Q: What does r2SCAN+rVV10 give for an unsupported (010) nanosheet comprising 6 cationic layers of orthorhombic Pca21-HfO₂ (polar c axis, coverage of 1 HCl per 26 Å² on each face) (remark: not checked against measurements; the bare film is only metastable; sensitive to the arrangement of H)?
A: The change in ionization potential relative to the bare film (from the bulk VBM, averaged over both surfaces) is 0.68 eV.

Task: estimate the HSE06 on r2SCAN+rVV10 geometries result for an unsupported (100) nanosheet comprising 6 cationic layers of orthorhombic Pca21-Hf₀.₅Zr₀.₅O₂ (polar direction c, Hf/Zr/Hf/Zr plane sequence, each surface loses 2 O and gains as many NH per 26 Å² cell) (remark: not checked against measurements; the bare film is only metastable; sensitive to the arrangement of H).
Answer: change in ionization potential relative to the bare film (from the bulk VBM, averaged over both surfaces) -2.08 eV